Calculated properties

Within DFT-r2SCAN, an O atom (bonded to 3 In; 3.10 Å from the defect) at an O vacancy holding one H (charge -1; as H on metal; the missing O was bonded to 1 In and 2 Ga; nearest metals Ga at 1.6 Å, In at 1.6 Å, Ga at 2.2 Å, In at 3.1 Å and Ga at 3.6 Å) in amorphous InGaZnO4 (cooled at 3 K/ps) (remark: not checked against measurements; a learned potential made the glass; metals trap two of the electrons, and in HSE06 such forms are almost never as stable as charge +1; without the cell's charged background, about 0.2 eV higher per unit of positive charge; with the core hole its sign may differ) is found to have an initial-state contribution to the O 1s binding energy shift from the average over O atoms in the defect-free film of -0.77 eV and an initial-state O 1s core-level shift (CLS) from the same atom's binding energy in the pristine structure of -0.07 eV.

An O atom (bonded to 3 In; 2.54 Å from the defect) at an O vacancy holding one H (charge -1; as H on metal; the missing O was bonded to 2 In and 2 Ga; nearest metals Ga at 1.8 Å, Ga at 2.2 Å, In at 2.3 Å, In at 2.3 Å and Ga at 3.4 Å) in amorphous In-Ga-Zn oxide (In:Ga:Zn = 4:1:1) was studied in DFT-r2SCAN (remark: not checked against measurements; a learned potential made the glass; the structure isn't a minimum in HSE06; it may ionize in a larger cell; metals trap two of the electrons, and in HSE06 such forms are almost never as stable as charge +1; without the cell's charged background, about 0.2 eV higher per unit of positive charge; with the core hole its sign may differ), where its initial-state contribution to the O 1s binding energy shift from the average over O atoms in the defect-free film equals -0.23 eV and its initial-state O 1s core-level shift (CLS) from the same atom's binding energy in the pristine structure equals 0.00 eV.

Within DFT-r2SCAN, an O atom (bonded to 2 In and 1 Ga; 2.84 Å from the defect) at interstitial H (charge -1; as H on metal; nearest metals In at 1.9 Å, In at 2.1 Å, In at 3.0 Å, Zn at 3.3 Å and Ga at 3.6 Å) in amorphous In-Ga-Zn-O (In:Ga:Zn = 4:2:3) (remark: not checked against measurements; a learned potential made the glass; usually not the lowest form at this charge; without the cell's charged background, about 0.2 eV higher per unit of positive charge; with the core hole its sign may differ) is found to have an initial-state contribution to the O 1s binding energy shift from the average over O atoms in the defect-free film of -0.54 eV and an initial-state O 1s core-level shift (CLS) from the same atom's binding energy in the pristine structure of -0.18 eV.

Within DFT-r2SCAN, an O atom (bonded to 1 In and 3 Zn; 2.67 Å from the defect) at interstitial H (charge -1; as H on metal; nearest metals Ga at 1.7 Å, In at 2.1 Å, In at 2.4 Å, Zn at 2.8 Å and In at 3.0 Å) in amorphous In-Ga-Zn-O (In:Ga:Zn = 1:2:1) (remark: not checked against measurements; a learned potential made the glass; usually not the lowest form at this charge; includes a lasting rearrangement of the glass; without the cell's charged background, about 0.2 eV higher per unit of positive charge; with the core hole its sign may differ) is found to have an initial-state contribution to the O 1s binding energy shift from the average over O atoms in the defect-free film of -0.20 eV and an initial-state O 1s core-level shift (CLS) from the same atom's binding energy in the pristine structure of -0.08 eV.

An O atom (bonded to 2 In and 2 Zn; 3.75 Å from the defect) at an O vacancy holding one H (charge -1; as H on metal; the missing O was bonded to 3 In; nearest metals In at 1.5 Å, In at 2.2 Å, Ga at 2.5 Å, In at 2.7 Å and In at 3.5 Å) in amorphous In-Ga-Zn-O (In:Ga:Zn = 3:1:2) was studied in DFT-r2SCAN (remark: not checked against measurements; a learned potential made the glass; it may ionize in a larger cell; metals trap two of the electrons, and in HSE06 such forms are almost never as stable as charge +1; includes a lasting rearrangement of the glass; without the cell's charged background, about 0.2 eV higher per unit of positive charge; with the core hole its sign may differ), where its initial-state contribution to the O 1s binding energy shift from the average over O atoms in the defect-free film equals 0.41 eV and its initial-state O 1s core-level shift (CLS) from the same atom's binding energy in the pristine structure equals -0.05 eV.

An O atom (bonded to 1 In and 3 Zn; 2.85 Å from the defect) at interstitial H (charge -1; as H on metal; nearest metals Zn at 1.6 Å, Zn at 1.9 Å, Zn at 2.4 Å, Zn at 2.4 Å and Zn at 2.9 Å) in amorphous In-Zn oxide (In:Zn = 1:5) was studied in DFT-r2SCAN (remark: not checked against measurements; a learned potential made the glass; usually not the lowest form at this charge; without the cell's charged background, about 0.2 eV higher per unit of positive charge; with the core hole its sign may differ), where its initial-state contribution to the O 1s binding energy shift from the average over O atoms in the defect-free film equals 0.33 eV and its initial-state O 1s core-level shift (CLS) from the same atom's binding energy in the pristine structure equals -0.30 eV.

An O atom (bonded to 1 Ga and 2 Zn; to 2 Ga and 2 Zn without the defect; 1.87 Å from the defect) at interstitial H (charge -1; as a hydroxyl; nearest metals Ga at 2.3 Å, Zn at 2.4 Å, Zn at 2.5 Å, Zn at 2.6 Å and Zn at 2.6 Å) in amorphous In-Ga-Zn oxide (In:Ga:Zn = 1:3:6) was studied in DFT-r2SCAN (remark: not checked against measurements; a learned potential made the glass; metals trap two of the electrons, and in HSE06 such forms are almost never as stable as charge +1; includes a lasting rearrangement of the glass; without the cell's charged background, about 0.2 eV higher per unit of positive charge; with the core hole its sign may differ), where its initial-state contribution to the O 1s binding energy shift from the average over O atoms in the defect-free film equals -0.24 eV and its initial-state O 1s core-level shift (CLS) from the same atom's binding energy in the pristine structure equals -0.85 eV.

Within DFT-r2SCAN, an O atom (bonded to 2 Ga and 1 Zn; 2.79 Å from the defect) at an O vacancy holding one H (charge -1; as H on metal; the missing O was bonded to 1 In, 1 Ga and 2 Zn; nearest metals Ga at 1.5 Å, In at 1.9 Å, Zn at 2.2 Å, In at 3.0 Å and In at 3.6 Å) in amorphous In-Ga-Zn-O (In:Ga:Zn = 2:1:2) (remark: not checked against measurements; a learned potential made the glass; metals trap two of the electrons, and in HSE06 such forms are almost never as stable as charge +1; without the cell's charged background, about 0.2 eV higher per unit of positive charge; with the core hole its sign may differ) is found to have an initial-state contribution to the O 1s binding energy shift from the average over O atoms in the defect-free film of 0.17 eV and an initial-state O 1s core-level shift (CLS) from the same atom's binding energy in the pristine structure of -0.07 eV.

Within DFT-r2SCAN, an O atom (bonded to 2 In, 1 Ga and 1 Zn; 2.86 Å from the defect) (the lower in shift of 2 such) at an O vacancy holding one H (charge +1; as H on metal; the missing O was bonded to 2 In and 1 Zn; nearest metals In at 2.1 Å, In at 2.1 Å, Zn at 2.2 Å, In at 3.2 Å and Zn at 3.2 Å) in amorphous In-Ga-Zn-O (In:Ga:Zn = 5:1:3) (remark: not checked against measurements; a learned potential made the glass; without the cell's charged background, about 0.2 eV higher per unit of positive charge; with the core hole its sign may differ) is found to have an initial-state contribution to the O 1s binding energy shift from the average over O atoms in the defect-free film of 0.09 eV and an initial-state O 1s core-level shift (CLS) from the same atom's binding energy in the pristine structure of 0.07 eV.

An O atom (bonded to 2 In and 2 Ga; 2.76 Å from the defect) at interstitial H (charge -1; as H on metal; nearest metals In at 1.9 Å, In at 1.9 Å, Ga at 2.7 Å, Ga at 2.8 Å and Ga at 3.3 Å) in amorphous In-Ga oxide (In:Ga = 1:2) was studied in DFT-r2SCAN (remark: not checked against measurements; a learned potential made the glass; usually not the lowest form at this charge; without the cell's charged background, about 0.2 eV higher per unit of positive charge; with the core hole its sign may differ), where its initial-state contribution to the O 1s binding energy shift from the average over O atoms in the defect-free film equals 0.00 eV and its initial-state O 1s core-level shift (CLS) from the same atom's binding energy in the pristine structure equals -0.14 eV.

Within DFT-r2SCAN, an O atom (bonded to 3 In and 1 Ga; 3.79 Å from the defect) at interstitial H (charge -1; as H on metal; nearest metals Zn at 1.9 Å, In at 1.9 Å, In at 2.1 Å, In at 3.2 Å and In at 3.3 Å) in amorphous In-Ga-Zn-O (In:Ga:Zn = 2:2:1) (remark: not checked against measurements; a learned potential made the glass; usually not the lowest form at this charge; without the cell's charged background, about 0.2 eV higher per unit of positive charge; with the core hole its sign may differ) is found to have an initial-state contribution to the O 1s binding energy shift from the average over O atoms in the defect-free film of 0.39 eV and an initial-state O 1s core-level shift (CLS) from the same atom's binding energy in the pristine structure of -0.13 eV.

An O atom (bonded to 2 In and 2 Zn; 3.68 Å from the defect) at an O vacancy (charge +2; the missing O was bonded to 1 In and 3 Zn; nearest metals Zn at 2.0 Å, Zn at 2.2 Å, In at 2.4 Å, Zn at 2.7 Å and Zn at 3.3 Å) in amorphous In-Zn oxide (In:Zn = 1:2) was studied in DFT-r2SCAN (remark: not checked against measurements; a learned potential made the glass; includes a lasting rearrangement of the glass; without the cell's charged background, about 0.2 eV higher per unit of positive charge; with the core hole its sign may differ), where its initial-state contribution to the O 1s binding energy shift from the average over O atoms in the defect-free film equals -0.04 eV and its initial-state O 1s core-level shift (CLS) from the same atom's binding energy in the pristine structure equals -0.01 eV.